DFT results

Task: estimate the r2SCAN+rVV10 result for the band of the free N-H stretch of hydrogen-bonded NH2 bonded to Al (one mode per cell) at the reacting site after the step N-H* + HfCl4 → N-HfCl3* + HCl on AlN(10-10) slab with a single H adsorbed on every top-layer N and a single NH2 on every top-layer Al (slab model with a cell area of 0.9 nm²) (remark: noisy force constants; the product may have lower forms).
Answer: Cartesian force constant between the bond's two atoms (along the bond) 42.1 eV/Å²

Q: What does r2SCAN+rVV10 give for the band of the O-H stretch of weakly hydrogen-bonded OH bonded to Ga (2 modes per cell) on hydroxylated β-Ga2O3(010) surface with 5.8 terminal and 5.8 bridging OH groups per nm² (slab model with a cell area of 1.4 nm²) (remark: noisy force constants)?
A: The Cartesian force constant between the bond's two atoms (along the bond) is 47.9 eV/Å².